[PBEsol] HgCdS₂ (100) (P4̄m2), 10.4-Å-thick slab: calculated minimum direct energy gap = 0.928 eV
[HISS] MgSc2SnO6, (10-10) film, about 9 Å thick (on the ordered crystal's own axes): calculated minimum direct energy gap = 3.319 eV
[HSE06] ScSr₂O₃F (100) (P4/nmm), 8.0-Å-thick slab: calculated minimum direct energy gap = 4.570 eV
[optB88-vdW] GaIn₄P₅ (I4̄): calculated minimum direct energy gap = 0.810 eV; vs measured: Ga0.2In0.8P (alloy, F-43m): band gap = 1.54 eV (single crystal, 300 K, direct, absorption)
[r2SCAN] Ga₂PSb (110) (I4̄2d), 16.3-Å-thick slab: calculated minimum direct energy gap = 1.376 eV
[LDA] β-Ca₃N₂: calculated minimum direct energy gap = 1.004 eV; vs measured: Ca3N2 (α, anti-bixbyite, Ia-3): band gap = 1.55 eV
[PBEsol] TiAg₂MgSe₄ (I4̄): calculated minimum direct energy gap = 1.390 eV
[LDA] MgCd2Hg2Te5 (Imm2), (100) surface, 9.2 Å film: calculated minimum direct energy gap = 1.023 eV
[optPBE-vdW] Al₅As₃Sb₂ (Imm2): calculated minimum direct energy gap = 0.887 eV
[r2SCAN] CsPSSe₂ (110) (Immm), 11.4-Å-thick slab: calculated minimum direct energy gap = 1.822 eV
[HSEsol] SrGe₂As₂ (R3̄m), two-dimensional structure, 1-layer: calculated minimum direct energy gap = 1.186 eV
[HSE06] Mg₂SeTe (112̄0) (R3̄m), 10.0-Å-thick slab: calculated minimum direct energy gap = 1.165 eV
[HSE06] Ag₂TeI₄ (I4/m): calculated minimum direct energy gap = 2.405 eV
[r2SCAN] GaAl4AsSb4 (R3m), (11-20) surface, 4.3 Å film: calculated minimum direct energy gap = 1.945 eV
[HSE06] Sr2Pb (Pnma): calculated minimum direct energy gap = 0.279 eV
[HSE06] Y2ScN3 (Immm): calculated minimum direct energy gap = 1.530 eV